{"compound": "RhNiCuZn", "space_group": "F-43m", "system": "(110) surface, 6.1 Å film", "method": "vdW-DF-cx", "remark": "doubtful", "WF [eV]": 4.88}
{"compound": "AuGa", "space_group": "No. 62", "system": "(1 1 0) slab, d_slab = 6.2 Å", "method": "DFT (PBEsol)", "WF [eV]": 4.51}
{"compound": "ZrTi2V2N5", "space_group": "No. 139", "system": "(1 1 0) slab, d_slab = 4.2 Å", "method": "r2SCAN meta-GGA", "WF [eV]": 2.52}
{"compound": "YScInAl", "space_group": "F-43m", "system": "(110) surface, 5.0 Å film", "method": "rev-vdW-DF2", "WF [eV]": 3.63}
{"compound": "Y5Ag", "space_group": "No. 123", "system": "(1 1 0) slab, d_slab = 10.0 Å", "method": "DFT (PBEsol)", "WF [eV]": 2.94}
{"compound": "YRh2Bi2", "space_group": "No. 59", "system": "(0 1 0) slab, d_slab = 7.1 Å", "method": "r2SCAN meta-GGA", "WF [eV]": 3.86}
{"compound": "La3B2N4", "space_group": "Immm", "system": "(100) surface, 3.6 Å film", "method": "HSEsol+SOC", "WF [eV]": 2.58}
{"compound": "Mg4HfAg5", "space_group": "P4/mmm", "system": "(110) surface, 9.0 Å film", "method": "BEEF-vdW", "WF [eV]": 4.12}
{"compound": "Zr2Ti3RuN6", "space_group": "No. 12", "system": "(0 1 0) slab, d_slab = 13.8 Å", "method": "r2SCAN meta-GGA", "WF [eV]": 2.96}
{"compound": "Sr2P", "space_group": "R-3m", "system": "(11-20) surface, 8.9 Å film", "method": "r2SCAN+rVV10", "WF [eV]": 2.51}
{"compound": "Zr6Ga2Al", "system": "(10-10) film, about 13 Å thick (on the ordered crystal's own axes), with Si for the outermost Ga", "method": "DFT-LDA", "WF [eV]": 3.84}
{"compound": "MgScHf", "space_group": "No. 129", "system": "(1 0 0) slab, d_slab = 9.5 Å", "method": "WC", "WF [eV]": 2.71}
{"compound": "ZrPtSi2", "space_group": "No. 63", "system": "(0 0 1) slab, d_slab = 3.9 Å", "method": "HISS", "WF [eV]": 4.50}
{"compound": "Y2RhSn", "space_group": "No. 11", "system": "(1 0 0) slab, d_slab = 5.8 Å", "method": "r2SCAN+D3(BJ)", "WF [eV]": 3.87}
{"compound": "Ti2Pd2InBi", "space_group": "No. 122", "system": "(1 1 0) slab, d_slab = 6.6 Å", "method": "WC", "WF [eV]": 3.85}
{"compound": "Y2CuTe", "system": "slab model of the (010) surface, ~11 Å thick, indexed on the ordered crystal's axes", "method": "vdW-DF", "WF [eV]": 3.91}
{"compound": "MnCo2Se6", "space_group": "No. 12", "system": "atomically thin sheet, 2 ML", "method": "DFT-LDA", "WF [eV]": 5.27}
{"compound": "VRu3Si2", "space_group": "No. 123", "system": "(1 1 0) slab, d_slab = 4.1 Å", "method": "HSE06 hybrid DFT", "remark": "doubtful", "WF [eV]": 4.63}
{"compound": "Zr2Pt2GaBi", "space_group": "No. 122", "system": "(1 1 0) slab, d_slab = 6.7 Å", "method": "MS0", "WF [eV]": 4.01}
{"compound": "Hf3Co2Au3", "space_group": "No. 189", "system": "(10-10) slab, d_slab = 6.0 Å", "method": "N12", "WF [eV]": 3.64}
{"compound": "ScPd7As2", "space_group": "No. 139", "system": "(1 0 0) slab, d_slab = 4.0 Å", "method": "HSE06 hybrid DFT", "WF [eV]": 4.38}
{"compound": "MnFe2PdNi2", "system": "slab model of the (110) surface, film thickness ~7 Å, plane indexed on the ordered lattice, Co replacing the outermost Mn atoms", "method": "HSE06 hybrid DFT", "WF [eV]": 4.29}
{"compound": "Cr3Rh4", "space_group": "No. 12", "system": "(0 0 1) slab, d_slab = 11.6 Å", "method": "HSE06 hybrid DFT", "WF [eV]": 4.05}
{"compound": "Sc8PdCu2", "space_group": "No. 12", "system": "(1 1 0) slab, d_slab = 8.9 Å", "method": "r2SCAN meta-GGA", "WF [eV]": 3.08}
{"compound": "Mn4FePtNi4", "space_group": "No. 83", "system": "(1 1 0) slab, d_slab = 14.1 Å", "method": "HSE06 hybrid DFT", "WF [eV]": 3.68}
{"compound": "Co3CuAl4", "space_group": "No. 10", "system": "(1 1 0) slab, d_slab = 6.9 Å", "method": "DFT (PBEsol)", "WF [eV]": 4.63}
{"compound": "Zn2InAl2", "system": "slab model of the (100) surface, film thickness ~10 Å, plane indexed on the ordered lattice, Sn replacing the outermost In atoms", "method": "DFT (PBEsol)", "WF [eV]": 4.43}
{"compound": "inverse Heusler Mn2CoGa", "space_group": "F-43m", "system": "(110) surface, 8.0 Å film", "method": "HSE06 hybrid DFT", "remark": "doubtful", "WF [eV]": 4.55}
{"compound": "YHf2Zr3N6", "space_group": "C2/m", "system": "(100) surface, 13.7 Å film", "method": "HISS", "WF [eV]": 1.95}
{"compound": "RhCo4Al5", "space_group": "No. 123", "system": "(1 0 1) slab, d_slab = 11.2 Å", "method": "r2SCAN+rVV10", "WF [eV]": 4.14}
{"compound": "Ni2GeSi", "space_group": "No. 11", "system": "(0 0 1) slab, d_slab = 5.7 Å", "method": "r2SCAN meta-GGA", "WF [eV]": 4.45}
{"compound": "NbRuP", "space_group": "No. 62", "system": "(0 1 0) slab, d_slab = 5.6 Å", "method": "TM", "WF [eV]": 4.42}